## H interstitial near the amorphous HfO2/amorphous In3GaZn2O8 interface, 6.3 Å from interface 1 in a-In3GaZn2O8, bonded to 1 O for q = +1 and to 2 In for q = -1
DFT (r2SCAN) results
remark: one site in one model; one charge is only metastable; the same calculation in HSE06 missed its lab check
transition level above valence band of amorphous In3GaZn2O8 (+1/0): 3.87 eV